Calculated properties

the gas-phase reaction HfCpCl3 + SiF(OSiH3)3 → HfCl3F + Si(OSiH3)3(cyclo[CHCHCHCHCH]), second reactant: a molecular model of a fluoride; surface modeled: silica by ωB97M-V//ωB97X-D3(BJ) (remark: not checked against measurements) -> ΔH_rxn at 298 K 116.4 kJ mol⁻¹, ΔrG(100 °C, 1 bar) 117.3 kJ mol⁻¹, ΔrG(200 °C, 1 bar) 117.2 kJ mol⁻¹, ΔrG(300 °C, 1 bar) 117.1 kJ mol⁻¹, ΔrG(400 °C, 1 bar) 116.8 kJ mol⁻¹
gaseous AsH3⁺, doublet, cation of: arsine by ωB97X-D3(BJ) -> distance from the arsenic centre to a ligand hydrogen atom 1.493 angstrom, H–As–H angle 112 deg